| compound | space group | system | method | remark | result |
|---|---|---|---|---|---|
| Zn2TeSe | P-4m2 | (001) surface, ending in half a plane of Zn over Se and, on the other side, ending in half a plane of Zn over Te | r²SCAN+rVV10 | - | mean E_surf 0.63 J/m²; mean surface stress (f_xx + f_yy)/2 (tension positive) -0.2 N/m |
| Mg2Ti3O8 | P6_3mc, #186 | Mg antisite on the Ti site (Mg_Ti), growth conditions most conducive to defect formation | r²SCAN with HSE06 band edges | further charges may be stable | ΔH_f (E_F = E_VBM + E_g/2) 1.46 eV |
| rock-salt YSe | Fm-3m | (110) surface, ending in half a plane of YSe over YSe | DFT-r2SCAN | - | direction-averaged surface stress (tensile positive) 1.0 N/m |
| TeO3 | R-3c, #167 | Sb-for-Te substitution (Sb_Te), assuming phase equilibrium with the bulk decomposition products | r²SCAN with HSE06 band edges | further charges may be stable | formation energy at the VBM for charge state +1 2.07 eV; formation energy at the VBM for charge state 0 1.90 eV; formation energy at the VBM for charge state -1 2.93 eV |
| MnNiP | P-62m | (0001) surface, ending in Mn3P over Ni3P2 | DFT-r2SCAN | - | vacuum work function 4.3 eV |
| C15 TaCo2 | Fd-3m, #227 | dilute Cu solute | DFT-r2SCAN | it replaces Ta | dissolution energy at saturation 0.09 eV; change in volume on solute incorporation -5.0 Å³ per solute atom |
| Mg3Al14O24 | Cm, #8 | Be-for-Al substitution (Be_Al), Wyckoff position 2a (0.67, 0, 0.67) | r²SCAN with HSE06 band edges | further charges may be stable | zero-phonon line (ZPL) for electron capture at q = 0 4.49 eV; E_rel (e⁻ capture at q = 0) 1.54 eV; ⟨ħω⟩ (e⁻ capture, initial q = 0) 78 meV; lower bound to the Huang-Rhys S factor for electron capture at a centre in charge state 0 19.8; classical NMP barrier (e⁻ capture, initial charge state 0) 1.40 eV; luminescence band maximum for radiative capture of an electron by the defect with charge 0 2.94 eV |
| Yb3Pd2Ga9(1 0 0) surface | Immm, #71 | Yb3Pd2Ga9-terminated, with Yb3Pd2Ga9 beneath | DFT-r2SCAN | - | vacuum work function 4.1 eV |
| BiZn2VO6 | P-1, #2 | missing Zn atom (Va_Zn), 2i Wyckoff site with reduced coordinates (0.28, 0.91, 0.59) | r²SCAN with HSE06 band edges | further charges may be stable | zero-phonon line (ZPL) for electron capture at q = -1 2.72 eV; E_rel (e⁻ capture at q = -1) 0.88 eV; ⟨ħω⟩ (e⁻ capture, initial q = -1) 46 meV; lower bound to the Huang-Rhys S factor for electron capture at a centre in charge state -1 19.4; classical NMP barrier (e⁻ capture, initial charge state -1) 0.96 eV; luminescence band maximum for radiative capture of an electron by the defect with charge -1 1.84 eV |
| Lu5GaS9 | P-1 | Mg on Ga's site | r²SCAN with HSE06 band edges | - | number of unpaired electrons in the +3 charge state 0.00; number of unpaired electrons in the 0 charge state 1; number of unpaired electrons in the -1 charge state 0.00 |
| Ca5Ga2Sb6 | Pbam, #55 | H at an interstitial site (H_i), growth conditions most conducive to defect formation | r²SCAN+rVV10 with HSE06 band edges | - | formation energy at the VBM for charge state +1 1.51 eV; formation energy at the VBM for charge state 0 1.42 eV; formation energy at the VBM for charge state -1 1.44 eV |
| corundum-type Ga2O3 | - | missing Ga atom (V_Ga) | r²SCAN with HSE06 band edges | - | number of unpaired electrons in the -2 charge state 1; number of unpaired electrons in the -3 charge state 0.00 |